Simulation summary

Task: estimate the mBEEF result for Sc₂ZnO (R3m).
Answer: electronic density of states near the Fermi level (within about 0.2 eV) 0.738 states/eV per atom and average electron speed at the Fermi level 2.546 10⁵ m/s

Q: What does DFT-r2SCAN give for Ir₃V (Pm3̄m)?
A: The electronic density of states near the Fermi level (within about 0.2 eV) is 0.484 states/eV per atom, the average electron speed at the Fermi level is 5.198 10⁵ m/s, the intraband plasma frequency ωp (isotropic average) is 5.582 eV, the ρ0λ averaged over transport directions is 10.77 10⁻¹⁶ Ω m² and the total energy with respect to the P63/mmc structure is 18.75 meV per atom.

Q: What does TM give for Nb3Mo4 (R3m)?
A: The electronic density of states near the Fermi level (within about 0.2 eV) is 0.551 states/eV per atom.

Task: estimate the MS2 result for ZnAgPd₂ (Fm3̄m) (at 16 GPa).
Answer: electronic density of states near the Fermi level (within about 0.2 eV) 0.162 states/eV per atom and average electron speed at the Fermi level 10.66 10⁵ m/s

Task: estimate the LAK result for InPt₂Mg (I4/mmm) (-1.5% biaxial strain in the (001) plane).
Answer: electronic density of states near the Fermi level (within about 0.2 eV) 0.201 states/eV per atom and average electron speed at the Fermi level 12.08 10⁵ m/s

Q: What does HSEsol give for Y3NiLi2Al3 (P-62m) (on the lattice of Y3NiZn2Al3) (remark: doubtful: a missing or small moment may come from starting with too little spin, or none)?
A: The electronic density of states near the Fermi level (within about 0.2 eV) is 0.707 states/eV per atom.

Task: estimate the DFT-HSE06 result for PtNb₇ (P4/mmm).
Answer: electronic density of states near the Fermi level (within about 0.2 eV) 0.563 states/eV per atom, Hill shear modulus 76.47 GPa, Young's modulus (Voigt–Reuss–Hill average) 203.8 GPa, C11 319.2 GPa, C12 150.1 GPa and C13 141.3 GPa

Task: estimate the HSE03 result for Pb2GeSn (P3m1).
Answer: electronic density of states near the Fermi level (within about 0.2 eV) 0.131 states/eV per atom

Task: estimate the DFT-r2SCAN result for Zn₂AgAu₂Ba (P3̄m1).
Answer: electronic density of states near the Fermi level (within about 0.2 eV) 0.277 states/eV per atom, intraband plasma frequency ωp (isotropic average) 4.720 eV, basal-plane Drude plasma energy ħω_p 5.528 eV, ħω_p,c 2.393 eV, ρ0λ averaged over transport directions 19.01 10⁻¹⁶ Ω m² and product of resistivity and electron mean free path in the ab plane 14.37 10⁻¹⁶ Ω m²

Task: estimate the vdW-DF2 result for V₄C₃ (Cmmm).
Answer: electronic density of states near the Fermi level (within about 0.2 eV) 0.611 states/eV per atom

Task: estimate the DFT-PBEsol result for Mo₂RuNb (Imm2).
Answer: electronic density of states near the Fermi level (within about 0.2 eV) 0.963 states/eV per atom, average electron speed at the Fermi level 3.900 10⁵ m/s, Hill shear modulus 107.2 GPa, Young's modulus (Voigt–Reuss–Hill average) 283.1 GPa, intraband plasma frequency ωp (isotropic average) 6.033 eV and ρ0λ averaged over transport directions 7.044 10⁻¹⁶ Ω m²

Task: estimate the rev-vdW-DF2 result for Ir2ZnGa (P4/mmm).
Answer: electronic density of states near the Fermi level (within about 0.2 eV) 0.220 states/eV per atom and average electron speed at the Fermi level 9.853 10⁵ m/s